Simulation summary

When LaIr2PdAl4 (space group R-3m, No. 166) is calculated with SOGGA, the density of states within about 0.4 eV of the Fermi energy is 0.413 states/eV per atom. We ran PBEsol+DMFT on Co2Ge (space group P4/nmm) and found that its largest persistent d-electron local moment in the paramagnet is 0.488 μ_B, its instantaneous d-shell moment (maximum over sites) is 1.489 μ_B and its quasiparticle mass enhancement is 1.829. When the (010) surface of Sc2Te3 (space group Immm) (8.7 Å film) is calculated with GGA-PBEsol, the CBM depth below vacuum is 4.53 eV. When a Bi-on-Si substitution in wurtz-kesterite Ag2FeSiS4 (1-in-4 replacement) is calculated with r²SCAN, the net spin magnetic moment per cell is 17 μ_B and the largest local spin magnetic moment μ_spin is 3.498 μ_B. When the (110) surface plane of NbRh4Al5 (space group P4/mmm, No. 123) (8.3-Å-thick slab) is calculated with HISS, the density of states within about 0.2 eV of the Fermi energy is 0.368 states/eV per atom. We ran r2SCAN+SOC on a neutral Ag-on-Ir antisite defect (14-fold site) in Sc4Ir3Ag (space group R-3m, No. 166) (cell size N_atoms = 32) and found that its density of states within about 0.4 eV of the Fermi energy is 0.455 states/eV per atom. When the (010) surface of TaW5Mo (space group Fmm2) (11.2 Å film) is calculated with r²SCAN, the surface energy σ is 3.33 J/m2. We ran GGA-PBEsol on the (001) surface plane of GeSi4 (space group I41/amd, No. 141) (13.7-Å-thick slab passivated with hydrogen) and found that its CBM depth below vacuum is 4.03 eV. We ran EAM (force field) on Pt8Cu3Ag (space group P-4m2, No. 115) and found that its mean atomic volume is 14.9 Å3/atom. We ran WC on the (100) surface plane of ScSbTe (space group I4/mmm, No. 139) (4.1-Å-thick slab) and found that its CBM depth below vacuum is 4.14 eV. We ran r²SCAN on a neutral Au vacancy in Ni2AuCu (space group I-4m2, No. 119) (cell size N_atoms = 32) and found that its density of states within about 0.4 eV of the Fermi energy is 0.873 states/eV per atom, its electron spin polarization in an energy window around EF is -61.98 %, its net spin magnetic moment per cell is 10.01 μ_B and its largest local spin magnetic moment μ_spin is 0.769 μ_B. When a neutral Cu vacancy in CoCuSnBi (space group P3m1, No. 156) (36-site supercell, all Δμ = 0 relative to the elemental phases) is calculated with LDA (remark: doubtful: it includes the strain energy of another functional's geometry), the defect formation energy is 0.49 eV. We ran LDA on the (11-20) surface plane of Mo4C3 (space group R3m, No. 160) (4.5-Å-thick slab) and found that its workfunction is 4.66 eV. When ZrTi2MoGe2 (space group P4mm) is calculated with SCAN, the calculated band gap Eg is 0.00 eV. We ran HSE on a neutral N vacancy (site 4 of 8) in SnSi5N8 (space group Pm, No. 6) (28-site supercell, all Δμ = 0 relative to the elemental phases) and found that its defect formation energy is 1.80 eV. When Ac3O4I (space group P4/mmm, No. 123) is calculated with r²SCAN, the calculated largest gap near EF is 3.234 eV and the calculated energy gap between occupied and unoccupied states is 3.234 eV.